DFT results

Formula	Case	Method	Remark	log10 of the forward rate constant in s⁻¹ at 200 °C	log10 of the forward rate constant in s⁻¹ at 300 °C	log10 of the forward rate constant in s⁻¹ at 400 °C
reaction Ru(dmpd)2* → Ru(CH3C(CH)CHC(CH2)CH3)(dmpd)* + H* on Ru(0001) precovered with 1.3 dmpd per nm²	1.59 nm² cell, dmpd: 2,4-dimethylpentadienyl	harmonic transition-state theory on r2SCAN+rVV10//rev-vdW-DF2	the same calculation in rev-vdW-DF2 missed its lab check on clean surfaces' barriers; may be too fast, as any rise to the separated fragments isn't counted	11.8	12.2	12.4